According to r2SCAN, an O atom (bonded to 1 In, 2 Ga and 1 Zn; 3.08 Å from the defect) at an O vacancy (charge 0; the missing O was bonded to 1 In, 1 Ga and 2 Zn; nearest metals In at 1.7 Å, Ga at 1.7 Å, Zn at 2.4 Å, Zn at 2.8 Å and In at 3.6 Å) in InGaZnO4 with an amorphous structure (remark: not checked against measurements; a learned potential made the glass; with the core hole its sign may differ) has an O 1s binding energy shift in the initial-state approximation, relative to the O mean in the pristine film of 0.32 eV and an initial-state O 1s core-level shift (CLS) from the same atom's binding energy in the pristine structure of -0.08 eV.
At the r²SCAN on r²SCAN+rVV10 geometries level, a free-standing (-111) film of 6 cation layers cut from monoclinic (P21/c) HfO2 (bare, doped with 2 Al for Hf and 1 O vacancy per 44 Å² cell, dopants in the outermost cation layer) (remark: not checked against measurements) shows an E_sol(Al) w.r.t. α-Al₂O₃ and monoclinic HfO2 of 0.830 eV per Al and a doping-induced change in the vacuum level difference (dopant-side surface minus opposite surface) of 0.18 eV.
According to r2SCAN, the hcp Ru(0001) / 4 atomic planes of fcc Al(111) / hcp Ru(0001) junction (listed from the bottom up, strained by up to 2.8%, close-packed rows parallel) (remark: this method missed its lab check; an idealized interface) has a Wad (Al/upper Ru) of 4.83 J/m^2.
At the r²SCAN+rVV10 level, monoclinic (P21/c) HfO2 with Ti on 12.5% of the cation sites (clamped to the polar phase's (001) plane at +2% biaxial strain, in its own lowest orientation, one quasi-random Hf28Ti4O64 cell) shows an average effective coordination number of Ti of 5.8, a mean bond length at Ti sites of 2.008 angstrom, an average effective coordination number of Hf of 6.7, a mean bond length at Hf sites of 2.119 angstrom, an average effective coordination number of O of 3.4 and a mean bond length at O sites of 2.106 angstrom.
According to RPBE on rescaled rev-vdW-DF2 geometries, Al in place of one Ru atom 0.7 Å below the Ru(10-10) surface (remark: the same calculation in rev-vdW-DF2 missed its lab check on pure metals) has a formation energy of substitutional Al on the Ru site (referenced to the elemental solids) of -1.53 eV and an energy of segregation from the corresponding site 4.6 Å deep to this site (negative if favorable) of -0.87 eV.
At the ωB97M-V//ωB97X-D3(BJ) level, the gas-phase dissociation InCl2(OtBu)⁻ → InCl2⁻ + OtBu (remark: not checked against measurements) shows a dissociation energy at 0 K of 1.81 eV.
At the HSE06 on r²SCAN+rVV10 geometries level, wurtzite ZnO with Mg on 50% of the cation sites ((0001) film at -2% biaxial strain, one quasi-random Zn24Mg24O48 cell, uniform polarization reversal through the layered hexagonal structure) (remark: not checked against measurements) shows an energy barrier for polarization reversal of 334.0 meV per formula unit.
According to r2SCAN, an O atom (bonded to 3 In and 1 Ga; 3.01 Å from the defect) at an O vacancy holding one H (charge +1; as H on metal; the missing O was bonded to 3 In; nearest metals In at 2.0 Å, In at 2.1 Å, In at 2.2 Å, In at 3.2 Å and Ga at 3.6 Å) in amorphous In-Ga-Zn oxide (In:Ga:Zn = 3:1:1) (remark: such values missed their lab check; a learned potential made the glass) has a ¹⁷O NMR quadrupolar coupling parameter C_Q of -2.86 MHz and a quadrupolar asymmetry of 0.17.